DFT results

titanium carbide (Fm$\bar{3}$m), La diffusion by exchange with a vacancy, substituting for Ti, as a complex with a vacant Ti site; DFT (r2SCAN); Bader charge of La in the lowest-energy configuration 1.32 e; magnetic moment of La in the lowest-energy state 0 Bohr magnetons; ΔV$_{rel}$ (ground state) 9.6 Å^3; closest La-C contact in the lowest-energy structure 2.40 Å; closest La-Ti contact in the lowest-energy structure 2.99 Å
a-Al$_2$O$_3$-coated a-In$_3$GaZn$_2$O$_8$, O atom (bonded to 3 Al at 1.73 to 2.04 Å; 5.0 Å from the defect's centre; 4.3 Å into the amorphous Al2O3 from the interface) at an O vacancy (charge 0; 0.4 Å into the amorphous Al2O3 from the interface) in a stack; HSE06 ΔSCF (remark: atoms' shifts narrowly missed their lab check; one small model of the interface); oxygen 1s binding energy minus its average over the interior of the amorphous Al$_2$O$_3$ lacking the defect -0.44 eV
In-Zn-O in the amorphous phase (In:Zn at. ratio 1:1), In atom (bonded to 5 O; 2.77 Å from the defect) at an O vacancy (charge +2; the missing O was bonded to 4 In; nearest metals In at 2.3 Å, In at 2.5 Å, In at 2.7 Å, In at 2.8 Å and Zn at 3.1 Å); DFT (r2SCAN) (remark: such values missed their lab check, which had only other elements; a learned potential made the glass; includes a lasting rearrangement of the glass); C_Q(¹¹⁵In) 260 MHz; EFG asymmetry parameter η 0.65
chlorine-passivated Si(100)-2×1 surface with one chlorine atom on each dimer atom, etch step Cl2(g) → Cl (on the site's neighbour Si and the site's own Sn) + Cl (on the site's own Sn), with the surface's Si-Sn (the named bond) parted (the first reaction of Cl2 near the Sn-Si back bond of (*Si)2SnCl2; once the site has reacted with 1 Cl2; Sn in place of the reacting Si atom), cell area 1.18 nm²; HSE06-D3(BJ)//r²SCAN+rVV10 (remark: r2SCAN+rVV10 missed its lab check on barriers; a higher saddle may lie on the way; another bond may react more easily; includes the strain of a crowded layer); intrinsic activation barrier (referenced to the adsorbed reactants) 1.05 eV; ΔE$_{TS}$ vs. isolated reactants 0.81 eV; E$_a$,rev 2.85 eV; largest energy rise from any state to a later one on the reaction profile (overall barrier) 1.05 eV
reaction SiH3N(CH3)2* → SiH2N(CH3)2* + H* on Si-terminated C54-TiSi2(111) precovered with 3.9 (Cp) per nm², supercell area of 1.82 nm²; harmonic transition-state theory on RPBE//rev-vdW-DF2 (remark: it may split as it lands; the layer has a lower arrangement that the search missed; getting through the layer probably has a higher barrier; may be too fast, as any rise to the separated fragments isn't counted; the reactant is unbound in this method, so this means little); log10(k$_f$/s⁻¹) at 200 °C -6.8; log10(k$_f$/s⁻¹) at 300 °C -3.9; log10(k$_f$/s⁻¹) at 400 °C -1.8
zirconium disilicide (Cmcm), C bound to the Si vacancy, energetically preferred Si site, 2 Si in the coordination shell of C; r²SCAN+rVV10 on rescaled r²SCAN geometries (remark: not checked against measurements); E$_b$ of interstitial C to the vacancy (no ZPE, E$_b$ > 0 for attraction) 1.65 eV; E$_b$(C–vacancy) for interstitial C (positive = bound, incl. r²SCAN ZPE) 1.71 eV
In3AlAs4 (P-43m), Ca on Al's site, an ordered alloy; r²SCAN+rVV10; nearest-neighbour Ca–As distance, charge state -1 2.78 Å; magnitude of the Ca displacement from its lattice site for defect charge -1 0.07 Å
hydroxylated hexagonal La$_2$O$_3$(0001) (10.0 OH/nm²), Si atom (in SiH2; bonded to 2 H, and to 2 O of the surface) of reacted SiH2Cl2 (split into SiH2 (on O) and 2 × Cl (on La)), adsorbate coverage of 0.83 per nm²; r²SCAN on r²SCAN+rVV10 geometries (remark: one of several forms of this termination; the surface is metastable, as it has a lower form; other products may be lower; a little less sure, as it converged slowly); Bader charge on Si in the core-hole state, including the charge of the hole 2.54 e; gain in QTAIM electron population of the adsorbate due to the core hole (exaggerates the charge transfer) 0.40
cyclo-CCHCHCHCHCH adsorbed on the Al/Ru-terminated RuAl(110) surface; RPBE//rev-vdW-DF2 (remark: the same calculation in rev-vdW-DF2 missed its lab check); formation energy w.r.t. CH$_4$(g) + H$_2$(g) 7.73 eV
Mn at the Σ9 (221)[1-10] symmetric tilt grain boundary in fcc Rh, substituting for Rh, 4.62 solute atoms per nm²; DFT (PBEsol); Mn impurity moment 3.07 Bohr magnetons
splitting of adsorbed H$_2$ into 2 adsorbed hydrogen atoms on the molybdenum (321) surface carrying 2.7 CH$_2$CHCH$_2$ species per square nanometer, supercell area of 1.11 nm²; rev-vdW-DF2; breaking H–H bond length in the transition state 1.12 Å; magnitude of the imaginary frequency at the transition state in the rigid-slab approximation 851 1/cm; net Bader charge on the adsorbate in the activated complex -0.39 e; zero-point energy contribution to the forward activation barrier -0.09 eV
α-cristobalite SiO2(101) with 4.9 single silanols per nm², band of the O-H stretch of weakly hydrogen-bonded OH bonded to Si (3 modes per cell) at the reacting site after the step O-SiMe3* + Si2Cl6 → O-Si(SiCl3)Cl2* + SiMe3Cl (earlier: SiMe3(NMe2) binds at O-H and loses NMe2 as HNMe2; SiCl3 = trichlorosilyl), 1.6 nm² cell; DFT (PBEsol) (remark: such values missed their lab check in r2SCAN+rVV10; the product may have lower forms); intensity-weighted mean harmonic frequency 3592 1/cm
fluorinated m-ZrO$_2$($\bar{1}$11) with 18.0 F/nm², ligand transfer F* + HCOOH → HCOO* + HF, which hands HCOO to a top Zr atom (originally bonded to 5 F and 3 O), 1.33 nm² supercell; transition-state theory on rev-vdW-DF2//r²SCAN+rVV10 (remark: r2SCAN+rVV10 missed its lab check on barriers; the products lie above the transition state; the starting site has a lower form; the surface is metastable, as it has a lower form); lg(r/s⁻¹) per free surface site at 150 °C, starting from the gas at a pressure of 1 Torr 2.4; lg(r/s⁻¹) per free surface site at 250 °C, starting from the gas at a pressure of 1 Torr 2.0; lg(r/s⁻¹) per free surface site at 350 °C, starting from the gas at a pressure of 1 Torr 1.7; log10 of the rate constant (s⁻¹) from the adsorbed state at 150 °C 3.3; log10 of the rate constant (s⁻¹) from the adsorbed state at 250 °C 5.0; log10 of the rate constant (s⁻¹) from the adsorbed state at 350 °C 6.1
conversion of surface-bound HCHO to surface-bound HCO and one H adatom on Ir(111) with acac preadsorbed at an areal density of 3.1 nm⁻², 1.61 nm² cell, acac: acetylacetonate; r²SCAN+rVV10//rev-vdW-DF2 (remark: the same calculation in rev-vdW-DF2 missed its lab check on clean surfaces' barriers; the layer has a lower arrangement that the search missed; the layer rearranges into a higher form than its reference, and a lower one may exist; the search may have missed a lower arrangement of the layer; the saddle is mainly another motion than the bond's breaking; the clean surface's cell may differ in width; the clean surface's value is doubtful); ΔΔE_TS (covered − clean, each vs. gas phase) 0.12 eV
gas-phase ion-pair formation e⁻ + Mo(vtms)(CO)4 → Mo(vtms)(CO)3⁻ (rearranged) + CO⁺ + e⁻, vtms: vinyltrimethylsilane; ωB97M-V//ωB97X-D3(BJ) (remark: not checked against measurements; a structure keeps a stray imaginary mode); thermodynamic threshold (T = 0 K) 14.12 eV
O diffusion into the Si-terminated hexagonal MoSi$_2$(10$\bar{1}$1) surface, O areal density 1.4 nm⁻², from the energetically preferred site in the top 2.15 Å to that 2.15–4.3 Å below the surface; RPBE on rescaled rev-vdW-DF2 geometries (remark: not checked against measurements; a host atom moved far off its site; not the effective barrier, as the route passes a lower minimum that would trap the atom); energy of the saddle point relative to the starting site, without zero-point energy 1.30 eV
zinc-blende SiGe (F-43m), Ga on Si's site next to interstitial O, an ordered alloy, charge -1, atom: O with 1 Si at 1.61 Å and 1 Ge at 1.82 Å, part of the defect; PBEsol ΔSCF on r²SCAN geometries (remark: such values missed their lab check; one k-point can split like atoms by about 0.3 eV); O 1s BE shift referenced to the O_i defect with charge 0 -0.35 eV
hydroxylated wurtzite-structure ZnO(10$\bar{1}$0) slab with 3.0 on-top OH, 3.0 bridging OH and 3.0 H$_2$O per nm², reaction O-H* + Si2Cl6 → O-Si(SiCl3)Cl2* + HCl (first ligand exchange; SiCl3 = trichlorosilyl), 1.34 nm² supercell; r²SCAN+rVV10 (remark: a more strongly bound state lies off this path); ZPE contribution to the surface reaction barrier E$_a$, referenced to the adsorbed reactant -0.01 eV
hafnium silicate (I4$_1$/amd), Hf monovacancy neighboring antisite Si on the Hf sublattice, charge 0, spin 1, about C1 symmetry, nucleus: Si with 4 O at 1.61 to 1.70 Å, 1.7 Å from the atom with the most spin; DD-PBE0 on HSE06 geometries (remark: the isotropic part lacks core polarization); ²⁹Si isotropic hyperfine coupling constant 16.3 MHz; anisotropic HF interaction constant b for ²⁹Si (defined by A∥ = a + 2b) -0.54 MHz
In-Ga-O in the amorphous phase (In:Ga at. ratio 1:1), O atom (of those within 4 Å) whose 1s level changes most at interstitial H (charge -1); LAK on r²SCAN geometries (remark: such values missed their lab check; a learned potential made the glass; some sites include a lasting rearrangement of the glass; most sites probably have a lower form); mean magnitude of the ¹⁷O quadrupolar coupling constant C_Q over the 4 sites coordinated by 2 In and 2 Ga 2.88 MHz; mean magnitude of the ¹⁷O quadrupolar coupling constant C_Q over the 5 sites coordinated by 3 In and 1 Ga 2.75 MHz; mean magnitude of the ¹⁷O quadrupolar coupling constant C_Q over the 11 sites coordinated by 1 In and 2 Ga 4.69 MHz
reaction 2 Co(acac)2(g) + 7 SiCl4(g) → Co2Si(s) + 6 SiCl2(g) + 6 C2H2(g) + 8 CO(g) + 16 HCl(g), acac: acetylacetonate; ωB97M(2) with measured sublimation enthalpies and rev-vdW-DF2's formation energy of the solid (remark: the same calculation in ωB97M-V missed its lab check); enthalpy of reaction at 298 K 41.73 eV
Si-O bond cleavage in Si(OH)$_3$-OH by HF in aqueous solution, associative pathway, 4 additional explicit waters, etchant concentration 1 mol/L; r²SCAN-D4/SMD//B3LYP-D4 (remark: this method missed its lab check; in ωB97M-V/SMD it lies below a neighboring minimum, so is no barrier from that side); relative Gibbs energy of TS2 (hydrogen transfer, 25 °C, separated reactants as zero) 17.1 kJ/mol
Mo3Al (Pm-3n), La migration by the vacancy mechanism, on Mo's site, paired with a vacancy of Mo; optB86b-vdW on r²SCAN geometries (remark: the same calculation in r2SCAN missed its lab check); Q at fixed vacancy concentration 2.22 eV
6-atom Re cluster on the β-Si$_3$N$_4$(10$\bar{1}$0) surface with NH$_2$ and NH groups at 4.5 and 4.5 per nm², respectively, lowest-energy 3D or upright configuration; r²SCAN+rVV10 (remark: may include a change of the surface itself); shortest intracluster Re–Re distance 2.37 Å; nearest-neighbor distance to a surface N atom 2.25 Å; Q$_{Bader}$ of the cluster -0.04 e; total Hirshfeld spin moment of the cluster 1.6 Bohr magnetons; cluster–support adhesion energy, E$_{adh}$ (gas-phase cluster fixed in the adsorbed geometry as reference, positive for binding) 5.97 eV
tungsten disulfide (P6$_3$/mmc), 2H structure, tensile strain applied along [10$\bar{1}$0], other strain components free to relax; r²SCAN+rVV10; true tensile stress σ at ε = 30% 28.2 GPa
4H-SiC (P63mc), Sc on Si's site next to vanadium (V, which isn't a vacancy) on Si's site, in its lowest form at each charge; HSEsol (remark: not checked against measurements); lowest principal elastic dipole moment at charge -1 and E$_F$ = E$_v$ (positive sign: defect expands the lattice) 16.9 eV; intermediate principal value of the elastic dipole tensor (positive = expansive) for charge state -1, Fermi level at the VBM 18.2 eV; largest elastic dipole eigenvalue at charge -1, Fermi energy at the valence-band maximum (positive if the lattice expands) 22.6 eV
monoclinic gallium(III) oxide, Ga monovacancy neighboring F at the O position, 4 O around the Ga site (mean 1.84 Å) and 3 Ga around the O site (mean 1.91 Å), M = 3 μ_B for charge +1, 2 μ_B for charge 0, charge 0 in its metastable form; DD-r²SCAN (remark: the spin is unsure; such values missed their lab check); vertical emission energy for recombination of a conduction band electron with the defect in charge state +1 2.18 eV; vertical optical transition energy for electron ionization at q = 0 5.01 eV
clean AlSb (110) facet, neutral Ga atom on Al's site, 1.61 nm² supercell; RPBE//r²SCAN+rVV10 (remark: r2SCAN+rVV10 missed its lab check); ΔE$_{seg}$(L6→L1, the top layer), negative for favourable segregation -0.21 eV; segregation energy from the sixth atomic layer to the second atomic layer, negative if favourable 0.03 eV; ΔE$_{seg}$ from layer 6 to layer 3, negative when the atom prefers layer 3 -0.01 eV; E$_{seg}$, 6th → 4th layer (negative if favorable) 0.00 eV
CpHf(NMe2)3 + clean Ni(111) adsorption system, undissociated, 1.20 molecules/nm²; r²SCAN+rVV10 (remark: this method missed its lab check; partly dissociated, with a bond stretched by over 18%); E$_{ad}$ (negative values indicate attraction to the surface) -2.72 eV
solid Ti(C15H39N4Si3)(NHtBu) (C15H39N4Si3 has SMILES C[Si](C)(C)[N-]CCN(CC[N-][Si](C)(C)C)CC[N-][Si](C)(C)C), molecular crystal, space group Cc, 2 formula units per primitive cell, hypothetical packing copied from the Zr analogue, an ordered model of a disordered crystal; r²SCAN+rVV10//rev-vdW-DF2 (remark: the same calculation in rev-vdW-DF2 missed its lab check on differences between like compounds); static-lattice sublimation energy 138.1 kJ/mol; heat of sublimation at 298 K 135.5 kJ/mol
substitutional nitrogen (N_O) near the interface in an amorphous Al$_2$O$_3$-on-InGaZnO$_4$ stack, both layers amorphous, 1.4 Å from interface 2 in a-Al$_2$O$_3$, coordinated by 3 Al; TASK (remark: one site in one model; a metastable level in HSE06; the glass itself may hold the carrier; not converged with the cell's size; the same calculation in HSE06 missed its lab check); ε(+2/+1) − E$_{VBM}$, a-InGaZnO$_4$ 0.18 eV
unpassivated Pt(111) surface, reaction F* + SiMe3* → SiMe3F (ligand's removal by a reducing agent's fragment; following SiMe3F → SiMe3* + F*; the grafted Si is bonded to one Pt of the surface), 1.07 nm² supercell; r²SCAN+rVV10 (remark: its electronic state is in doubt); Bader net atomic charge on the reacting Si atom, transition state 2.79 e; Bader net atomic charge on the reacting F atom, transition state -0.72 e